- tetragonal Nb₃B₂ [P4/mbm, No. 127], under uniaxial strain of +3% in the [110] direction: WC density of states within about 0.2 eV of the Fermi level 0.274 states/eV per atom
- HfPdAgAl [F-43m]: HSE06 density of states within about 0.2 eV of the Fermi level 0.290 states/eV per atom, mean Fermi velocity 6.512 10⁵ m/s, shear modulus (Hill average) 30.68 GPa, Young's modulus (Hill average) 85.99 GPa, elastic constant C11 161.4 GPa, elastic constant C12 137.6 GPa
- orthorhombic La₄Ir₃Sn [Pmm2, No. 25], under 3 GPa pressure: PBEsol density of states within about 0.2 eV of the Fermi level 0.636 states/eV per atom
- trigonal Hf₃S₅Te [P3m1, No. 156]: optB88-vdW density of states within about 0.2 eV of the Fermi level 0.204 states/eV per atom
- tetragonal MnPd₂PtNi₄ [P4/mmm, No. 123]: HSE06 density of states within about 0.2 eV of the Fermi level 0.292 states/eV per atom, spin polarisation near the Fermi level -8.27 %, shear modulus (Hill average) 66.64 GPa, Young's modulus (Hill average) 172.6 GPa, elastic constant C11 191.4 GPa, elastic constant C12 127.0 GPa
- Ti2Ga [Cmcm], +3% shear strain between [001] and [100]: r2SCAN (remark: doubtful: the average over energy may be far from the value at the Fermi level itself, and can even change the other way) density of states within about 0.2 eV of the Fermi level 0.872 states/eV per atom
- orthorhombic Pb₃LaSe₄ [Cmmm, No. 65]: MS-B86bl density of states within about 0.2 eV of the Fermi level 0.368 states/eV per atom
- hexagonal tungsten mononitride [P6̄m2, No. 187], under uniaxial strain of +4.5% in the [0001] direction: r2SCAN density of states within about 0.2 eV of the Fermi level 0.527 states/eV per atom, mean Fermi velocity 7.140 10⁵ m/s, energy relative to the unstrained cell 30.99 meV/atom, uniaxial stress, positive in tension 23.31 GPa
- trigonal TaPtSSe₃ [P3m1, No. 156]: r2SCAN+D3(BJ) density of states within about 0.2 eV of the Fermi level 0.362 states/eV per atom, shear modulus (Hill average) 24.91 GPa, Young's modulus (Hill average) 62.52 GPa, elastic constant C11 142.6 GPa, elastic constant C12 43.87 GPa, elastic constant C13 17.92 GPa
- orthorhombic Cr₃Ru₅ [Cmmm, No. 65], at the lattice parameters of Cr₃Ni₅: PBEsol density of states within about 0.2 eV of the Fermi level 1.003 states/eV per atom
- tetragonal Pb₃Ge₂Sn [I4̄m2, No. 119], -1.5% (001) biaxial strain: r2SCAN density of states within about 0.2 eV of the Fermi level 0.237 states/eV per atom, energy relative to the unstrained cell 2.784 meV/atom, mean in-plane stress, positive in tension -0.732 GPa
- tetragonal Fe₇TlN₂ [P4/mmm, No. 123]: WC density of states within about 0.2 eV of the Fermi level 0.948 states/eV per atom, spin polarisation near the Fermi level -44.39 %, largest spin moment on one atom 2.553 μB